crystal & space group & case & method & remark & specific surface energy [J m⁻²] \\
\hline
La2AuGe & P4/mmm & (110) surface, 7.7 Å film & HSE & doubtful: it includes the strain energy of another functional's geometry & 0.72 \\
Pt4Cu3 & I4/mmm & (100) surface, 4.1 Å film & HSE & doubtful: it includes the strain energy of another functional's geometry & 1.91 \\
intermetallic Mg₄GaSn & P4/mmm, #123 & (101) facet, 3.8 Å film & r²SCAN & - & 0.62 \\
intermetallic Ba₃Mg₂ & P4/mmm, #123 & (110) facet, 9.1 Å film & PET-OMAD-S (machine-learned potential) & - & 0.30 \\